Calculated properties

NaLi3AgCl3Br2 [Imm2] by PET-MAD-S 1.6 (machine-learned potential) => volume per atom 20.7 A^3/atom
Al4PAs3 [Amm2] by PBE => lattice parameter along the a axis 4.018 Å, length of lattice vector b 8.032 Å, length of lattice vector c 11.35 Å